Simulation summary

formula  space group  theory  result
PaRb2Po3  No. 12  r2SCAN+rVV10 shifted to the HSE06 gap  refractive index at 589 nm (perpendicular to the ab plane) 2.37; refractive index at 589 nm (along b) 2.52; refractive index at 589 nm (along a) 2.53
RbLiN2H4  No. 62  r2SCAN+rVV10 shifted to the HSE06 gap  refractive index at 589 nm (along a) 1.67; refractive index at 589 nm (along b) 1.67; refractive index at 589 nm (along c) 1.69
Ni5Cs6F16  No. 64  r2SCAN+U shifted to the HSE06 gap  refractive index at 589 nm (along a) 1.54; refractive index at 589 nm (along b) 1.55; refractive index at 589 nm (along c) 1.55
BaTlBr3  No. 63  r2SCAN+rVV10 shifted to the HSE06 gap  refractive index at 589 nm (along a) 2.00; refractive index at 589 nm (along b) 1.95; refractive index at 589 nm (along c) 1.93
MnH2S2  No. 12  r2SCAN+rVV10 shifted to the HSE06 gap  refractive index at 589 nm (along b) 2.78; refractive index at 589 nm (perpendicular to the ab plane) 2.67; refractive index at 589 nm (along a) 3.74
C4H4CuN3O3  No. 62  r2SCAN+rVV10 shifted to the HSE06 gap  refractive index at 589 nm (along a) 1.95; refractive index at 589 nm (along b) 2.77; refractive index at 589 nm (along c) 1.85
C6H24Ba2N2NiO24  No. 2  r2SCAN+U+rVV10 shifted to the HSE06 gap  refractive index at 589 nm (at 55° from a) 1.49; refractive index at 589 nm (at 4° from c) 1.63; refractive index at 589 nm (at 40° from a) 1.67
NbY3Rb3S8  No. 166  r2SCAN+rVV10 shifted to the HSE06 gap  refractive index at 589 nm (across c) 2.37; refractive index at 589 nm (along c) 2.17
C12H6N2O2S2  P21/c  r2SCAN+rVV10 shifted to the HSE06 gap  refractive index at 589 nm (along b) 1.84; refractive index at 589 nm (at 11° from c) 2.25; refractive index at 589 nm (at 36° from a) 2.44
CrBa2RbBr8  No. 10  r2SCAN+U+rVV10 shifted to the HSE06 gap  refractive index at 589 nm (at 8° from a) 1.90; refractive index at 589 nm (along b) 1.92; refractive index at 589 nm (nearly perpendicular to the ab plane) 1.93
C7H11Cl3O  No. 2  r2SCAN+rVV10 shifted to the HSE06 gap  refractive index at 589 nm (at 37° from c) 1.58; refractive index at 589 nm (at 57° from b) 1.65; refractive index at 589 nm (at 32° from a) 1.70
Fe2Na2OSe2  No. 139  r2SCAN shifted to the HSE06 gap  refractive index at 589 nm (across c) 2.41; refractive index at 589 nm (along c) 2.26
AlScNiO4  No. 74  r2SCAN+U shifted to the HSE06 gap  refractive index at 589 nm (along a) 1.92; refractive index at 589 nm (along b) 1.94; refractive index at 589 nm (along c) 1.94
BiRbSeS  No. 160  r2SCAN shifted to the HSE06 gap+SOC  refractive index at 589 nm (across c) 4.14; refractive index at 589 nm (along c) 3.22
AgLi2KI4  No. 121  r2SCAN shifted to the HSE06 gap+SOC  refractive index at 589 nm (across c) 2.01; refractive index at 589 nm (along c) 1.94
C14H14Br2N4Pb  No. 13  r2SCAN+rVV10 shifted to the HSE06 gap  refractive index at 589 nm (along b) 1.74; refractive index at 589 nm (at 12° from c) 1.84; refractive index at 589 nm (at 40° from a) 2.15
TaAgBaSe4  No. 11  r2SCAN+rVV10 shifted to the HSE06 gap  refractive index at 589 nm (along b) 2.84; refractive index at 589 nm (at 31° from c) 2.86; refractive index at 589 nm (at 46° from a) 3.03
LaSbO4  No. 14  r2SCAN shifted to the HSE06 gap  refractive index at 589 nm (along a) 1.98; refractive index at 589 nm (perpendicular to the ab plane) 2.02; refractive index at 589 nm (along b) 2.03
C14H18Cl2N2Pd  No. 2  r2SCAN+rVV10 shifted to the HSE06 gap  refractive index at 589 nm (at 27° from b) 1.69; refractive index at 589 nm (at 47° from a) 1.84; refractive index at 589 nm (at 48° from a) 1.90
Zr3BiF15  No. 2  r2SCAN shifted to the HSE06 gap+SOC  refractive index at 589 nm (at 40° from c) 1.63; refractive index at 589 nm (at 20° from a) 1.64; refractive index at 589 nm (at 58° from b) 1.65
P2TeO7  P-1  r2SCAN shifted to the HSE06 gap  refractive index at 589 nm (at 30° from c) 1.71; refractive index at 589 nm (at 13° from a) 1.81; refractive index at 589 nm (at 41° from b) 1.85
C7H7BrN2S  No. 2  r2SCAN+rVV10 shifted to the HSE06 gap  refractive index at 589 nm (at 44° from b) 1.67; refractive index at 589 nm (at 46° from b) 1.94; refractive index at 589 nm (at 34° from c) 2.06
NaSnBF6  No. 1  r2SCAN shifted to the HSE06 gap  refractive index at 589 nm (at 51° from c) 1.53; refractive index at 589 nm (at 45° from c) 1.56; refractive index at 589 nm (at 34° from a) 1.57
ZrSe2S  No. 11  r2SCAN+rVV10 shifted to the HSE06 gap  refractive index at 589 nm (nearly perpendicular to the ab plane) 3.10; refractive index at 589 nm (along b) 3.39; refractive index at 589 nm (at 7° from a) 3.65
TlW2MoO8  P-3m1  r2SCAN+U shifted to the HSE06 gap  refractive index at 589 nm (across c) 2.16; refractive index at 589 nm (along c) 2.13
Li4Fe3GaO8  R-3m  r2SCAN+U shifted to the HSE06 gap  refractive index at 589 nm (across c) 2.14; refractive index at 589 nm (along c) 1.97
Hf2Ni2InBi  I-42d  r2SCAN shifted to the HSE06 gap+SOC  refractive index at 589 nm (across c) 4.50; refractive index at 589 nm (along c) 4.69
Na2USiO6  P42/m  r2SCAN shifted to the HSE06 gap  refractive index at 589 nm (across c) 1.82; refractive index at 589 nm (along c) 1.75
Sn2SiF8  No. 12  r2SCAN+rVV10 shifted to the HSE06 gap  refractive index at 589 nm (at 26° from c) 1.64; refractive index at 589 nm (along b) 1.67; refractive index at 589 nm (at 10° from a) 1.68
MoLiP2O7  No. 4  r2SCAN+U shifted to the HSE06 gap  refractive index at 589 nm (at 40° from c) 1.70; refractive index at 589 nm (at 21° from a) 1.72; refractive index at 589 nm (along b) 1.72
Li4GeRuO6  No. 5  r2SCAN shifted to the HSE06 gap  refractive index at 589 nm (at 5° from a) 2.01; refractive index at 589 nm (along b) 2.08; refractive index at 589 nm (nearly perpendicular to the ab plane) 2.02
CaAgCl4  I41md  r2SCAN+rVV10 shifted to the HSE06 gap  refractive index at 589 nm (across c) 2.93; refractive index at 589 nm (along c) 3.38